DFT results

ωB97M-V//ωB97X-D3(BJ) gives gaseous MoO(NMe2)2 (name: bis(dimethylamido)oxomolybdenum) a Mo 4d character of the orbital vacated on vertical ionization of 70 %, a Mo 5s character of the orbital vacated on vertical ionization of 21 % and a r<sub>rms</sub> (ionized orbital, vertical ionization) of 1.5 angstrom. ωB97M-V//ωB97X-D3(BJ) predicts that gaseous MoSCl3 (name: trichlorosulfidomolybdenum) has a Mo 4d character of the orbital vacated on vertical ionization of 58 %, a Cl 3p character of the orbital vacated on vertical ionization of 29 %, a S 3p character of the orbital vacated on vertical ionization of 9 % and a r<sub>rms</sub> (ionized orbital, vertical ionization) of 1.7 angstrom. ωB97M-V//ωB97X-D3(BJ) predicts that gaseous Mo(CO)3 (name: tricarbonylmolybdenum) has a Mo 4d character of the orbital vacated on vertical ionization of 70 %, an O 2p character of the orbital vacated on vertical ionization of 18 %, a C 2p character of the orbital vacated on vertical ionization of 9 % and a r<sub>rms</sub> (ionized orbital, vertical ionization) of 1.7 angstrom. ωB97M-V//ωB97X-D3(BJ) gives gaseous MoCl2(OMe) (name: dichloro(methoxo)molybdenum) a Mo 4d character of the orbital vacated on vertical ionization of 73 %, a Cl 3p character of the orbital vacated on vertical ionization of 10 %, an O 2p character of the orbital vacated on vertical ionization of 9 % and a r<sub>rms</sub> (ionized orbital, vertical ionization) of 1.5 angstrom. ωB97M-V//ωB97X-D3(BJ) predicts that gaseous MoCl3(OiPr) (name: trichloro(isopropoxo)molybdenum) has a Mo 4d character of the orbital vacated on vertical ionization of 60 %, a Cl 3p character of the orbital vacated on vertical ionization of 29 %, an O 2p character of the orbital vacated on vertical ionization of 7 % and a r<sub>rms</sub> (ionized orbital, vertical ionization) of 1.7 angstrom. ωB97M-V//ωB97X-D3(BJ) gives gaseous Mo(CO)2(CNMe) (name: dicarbonyl(methyl isocyanide)molybdenum) a Mo 4d character of the orbital vacated on vertical ionization of 71 %, a N 2p character of the orbital vacated on vertical ionization of 10 %, an O 2p character of the orbital vacated on vertical ionization of 9 %, a C 2p character of the orbital vacated on vertical ionization of 8 % and a r<sub>rms</sub> (ionized orbital, vertical ionization) of 1.8 angstrom. ωB97M-V//ωB97X-D3(BJ) gives gaseous Mo(CO)4(NMe3) (name: tetracarbonyl(trimethylamine)molybdenum) a Mo 4d character of the orbital vacated on vertical ionization of 64 %, an O 2p character of the orbital vacated on vertical ionization of 19 %, a C 2p character of the orbital vacated on vertical ionization of 13 % and a r<sub>rms</sub> (ionized orbital, vertical ionization) of 1.8 angstrom. ωB97M-V//ωB97X-D3(BJ) gives gaseous MoClI (name: chloroiodomolybdenum) a Mo 4d character of the orbital vacated on vertical ionization of 56 %, an I 5p character of the orbital vacated on vertical ionization of 31 %, a Cl 3p character of the orbital vacated on vertical ionization of 12 % and a r<sub>rms</sub> (ionized orbital, vertical ionization) of 1.9 angstrom.